{"compound": "Ga1 Ir1 Pd1 Sc1", "space_group": "I4̄m2", "method": "r²SCAN", "iridium electric field gradient (Vzz) [×10²¹ V/m²]": 7.34, "asymmetry parameter η of the Ir EFG tensor": 0.00}
{"compound": "Li2Ac3OsO9", "space_group": "P-3m1", "method": "r²SCAN", "osmium electric field gradient (Vzz) [×10²¹ V/m²]": -2.05, "asymmetry parameter η of the Os EFG tensor": 0.00, "modulus of the osmium nuclear quadrupole coupling e²Qq/h [MHz]": 42.6, "highest nuclear quadrupole resonance frequency of osmium [MHz]": 21.3}
{"compound": "Al7 Au3 Pr1", "space_group": "R3̄c", "method": "r²SCAN", "gold electric field gradient (Vzz) [×10²¹ V/m²]": -6.50, "asymmetry parameter η of the Au EFG tensor": 0.78, "modulus of the gold nuclear quadrupole coupling e²Qq/h [MHz]": 85.9, "highest nuclear quadrupole resonance frequency of gold [MHz]": 47.1}
{"compound": "Au2 Cu3 Ni2", "space_group": "C2/m", "method": "r²SCAN", "gold electric field gradient (Vzz) [×10²¹ V/m²]": -2.97, "asymmetry parameter η of the Au EFG tensor": 0.98}
{"compound": "MnPd3Pt3", "space_group": "R-3", "method": "r²SCAN", "platinum electric field gradient (Vzz) [×10²¹ V/m²]": -3.23, "asymmetry parameter η of the Pt EFG tensor": 0.60}
{"compound": "HgCd2In2Br6", "space_group": "P2/m", "method": "r2SCAN+rVV10", "mercury electric field gradient (Vzz) [×10²¹ V/m²]": -43.3, "asymmetry parameter η of the Hg EFG tensor": 0.09, "modulus of the mercury nuclear quadrupole coupling e²Qq/h [MHz]": 405, "highest nuclear quadrupole resonance frequency of mercury [MHz]": 203}
{"compound": "LiThPt2Ga2", "space_group": "P-3m1", "method": "r²SCAN", "platinum electric field gradient (Vzz) [×10²¹ V/m²]": 17.7}
{"compound": "UAuSb2", "space_group": "P4/nmm", "method": "r²SCAN", "gold electric field gradient (Vzz) [×10²¹ V/m²]": -4.65, "asymmetry parameter η of the Au EFG tensor": 0.26, "modulus of the gold nuclear quadrupole coupling e²Qq/h [MHz]": 61.5, "highest nuclear quadrupole resonance frequency of gold [MHz]": 31.1}
{"compound": "Au1 I1 Te2", "space_group": "Pmma", "method": "r2SCAN+rVV10", "gold electric field gradient (Vzz) [×10²¹ V/m²]": 17.9, "asymmetry parameter η of the Au EFG tensor": 0.32, "modulus of the gold nuclear quadrupole coupling e²Qq/h [MHz]": 237, "highest nuclear quadrupole resonance frequency of gold [MHz]": 121}
{"compound": "Al1 Pt1 Yb1", "space_group": "Pnma", "method": "r²SCAN", "platinum electric field gradient (Vzz) [×10²¹ V/m²]": 23.3, "asymmetry parameter η of the Pt EFG tensor": 0.16}
{"compound": "Ti2IrAu", "space_group": "P4/mmm", "method": "r²SCAN", "iridium electric field gradient (Vzz) [×10²¹ V/m²]": 2.45, "asymmetry parameter η of the Ir EFG tensor": 0.00}
{"compound": "Au2 Ca3 Si3", "space_group": "Cmcm", "method": "r²SCAN", "gold electric field gradient (Vzz) [×10²¹ V/m²]": 50.8, "asymmetry parameter η of the Au EFG tensor": 0.09, "modulus of the gold nuclear quadrupole coupling e²Qq/h [MHz]": 672, "highest nuclear quadrupole resonance frequency of gold [MHz]": 336}
{"compound": "Pd4AuSn", "space_group": "C2/m", "method": "r²SCAN", "gold electric field gradient (Vzz) [×10²¹ V/m²]": 12.1, "asymmetry parameter η of the Au EFG tensor": 0.16, "modulus of the gold nuclear quadrupole coupling e²Qq/h [MHz]": 160, "highest nuclear quadrupole resonance frequency of gold [MHz]": 80.3}
{"compound": "Cu3 Ge4 Ir1 Sr2", "space_group": "P4̄m2", "method": "r²SCAN", "iridium electric field gradient (Vzz) [×10²¹ V/m²]": -6.08, "asymmetry parameter η of the Ir EFG tensor": 0.00}
{"compound": "Ag7Au3Sn", "space_group": "P3m1", "method": "r²SCAN", "gold electric field gradient (Vzz) [×10²¹ V/m²]": 11.3, "asymmetry parameter η of the Au EFG tensor": 0.85, "modulus of the gold nuclear quadrupole coupling e²Qq/h [MHz]": 150, "highest nuclear quadrupole resonance frequency of gold [MHz]": 83.7}
{"compound": "MgPdAu2", "space_group": "P4/mmm", "method": "r²SCAN", "gold electric field gradient (Vzz) [×10²¹ V/m²]": -13.0, "asymmetry parameter η of the Au EFG tensor": 0.67, "modulus of the gold nuclear quadrupole coupling e²Qq/h [MHz]": 172, "highest nuclear quadrupole resonance frequency of gold [MHz]": 92.0}
{"compound": "C₂₄H₁₆HgMn₂N₄S₆Sb₂", "space_group": "P1̄", "method": "r2SCAN+rVV10", "mercury electric field gradient (Vzz) [×10²¹ V/m²]": -66.5, "asymmetry parameter η of the Hg EFG tensor": 0.11}
{"compound": "Ca1 Pt1 Y1 Zn1", "space_group": "Amm2", "method": "r²SCAN", "platinum electric field gradient (Vzz) [×10²¹ V/m²]": 21.9, "asymmetry parameter η of the Pt EFG tensor": 0.44}
{"compound": "Au1 Mg8 Rh2", "space_group": "C2/m", "method": "r²SCAN", "gold electric field gradient (Vzz) [×10²¹ V/m²]": -13.6, "asymmetry parameter η of the Au EFG tensor": 0.91, "modulus of the gold nuclear quadrupole coupling e²Qq/h [MHz]": 179, "highest nuclear quadrupole resonance frequency of gold [MHz]": 101}
{"compound": "Au1 Fr2 I5", "space_group": "I4mm", "method": "r2SCAN+rVV10", "gold electric field gradient (Vzz) [×10²¹ V/m²]": 4.97, "asymmetry parameter η of the Au EFG tensor": 0.00, "modulus of the gold nuclear quadrupole coupling e²Qq/h [MHz]": 65.8, "highest nuclear quadrupole resonance frequency of gold [MHz]": 32.9}
{"compound": "Mn1 Pd1 Pt2", "space_group": "P4/mmm", "method": "r²SCAN", "palladium electric field gradient (Vzz) [×10²¹ V/m²]": -1.25}
{"compound": "MgAg3Au", "space_group": "Cmcm", "method": "r²SCAN", "gold electric field gradient (Vzz) [×10²¹ V/m²]": -11.5, "asymmetry parameter η of the Au EFG tensor": 0.04}
{"compound": "Au2 Nb1 Ta2", "space_group": "I4/mmm", "method": "r²SCAN", "gold electric field gradient (Vzz) [×10²¹ V/m²]": -12.1, "asymmetry parameter η of the Au EFG tensor": 0.00, "modulus of the gold nuclear quadrupole coupling e²Qq/h [MHz]": 160, "highest nuclear quadrupole resonance frequency of gold [MHz]": 80.0}
{"compound": "Cu1 Hf4 Ir1", "space_group": "P4/mmm", "method": "r²SCAN", "iridium electric field gradient (Vzz) [×10²¹ V/m²]": -9.80, "asymmetry parameter η of the Ir EFG tensor": 0.00, "modulus of the iridium nuclear quadrupole coupling e²Qq/h [MHz]": 193, "highest nuclear quadrupole resonance frequency of iridium [MHz]": 96.7}
{"compound": "B1 Pt2 Yb1", "space_group": "P6₂22", "method": "r²SCAN", "platinum electric field gradient (Vzz) [×10²¹ V/m²]": 23.1, "asymmetry parameter η of the Pt EFG tensor": 0.30}
{"compound": "Cu2 Ir1 Zn1", "space_group": "P4/mmm", "method": "r²SCAN", "iridium electric field gradient (Vzz) [×10²¹ V/m²]": -6.44, "asymmetry parameter η of the Ir EFG tensor": 0.00, "modulus of the iridium nuclear quadrupole coupling e²Qq/h [MHz]": 127, "highest nuclear quadrupole resonance frequency of iridium [MHz]": 63.6}
{"compound": "Ca1 In4 Ir1", "space_group": "Cmcm", "method": "r²SCAN", "iridium electric field gradient (Vzz) [×10²¹ V/m²]": -6.74, "asymmetry parameter η of the Ir EFG tensor": 0.92}
{"compound": "Au1 Br5 Rb2", "space_group": "I4mm", "method": "r2SCAN+rVV10", "gold electric field gradient (Vzz) [×10²¹ V/m²]": -3.04, "asymmetry parameter η of the Au EFG tensor": 0.00}
{"compound": "AuGa2Se4", "space_group": "P-42m", "method": "r2SCAN+rVV10", "gold electric field gradient (Vzz) [×10²¹ V/m²]": -7.96, "asymmetry parameter η of the Au EFG tensor": 0.00, "modulus of the gold nuclear quadrupole coupling e²Qq/h [MHz]": 105, "highest nuclear quadrupole resonance frequency of gold [MHz]": 52.6}
{"compound": "Os3 Re1", "space_group": "P6₃/mmc", "method": "r²SCAN", "osmium electric field gradient (Vzz) [×10²¹ V/m²]": -8.36, "asymmetry parameter η of the Os EFG tensor": 0.35}
{"compound": "Pt1 Ru3 Y4", "space_group": "Pmmm", "method": "r²SCAN", "platinum electric field gradient (Vzz) [×10²¹ V/m²]": 18.1, "asymmetry parameter η of the Pt EFG tensor": 0.03}
{"compound": "Ca8 In2 Ir1", "space_group": "C2/m", "method": "r²SCAN", "iridium electric field gradient (Vzz) [×10²¹ V/m²]": -12.5, "asymmetry parameter η of the Ir EFG tensor": 0.72, "modulus of the iridium nuclear quadrupole coupling e²Qq/h [MHz]": 247, "highest nuclear quadrupole resonance frequency of iridium [MHz]": 134}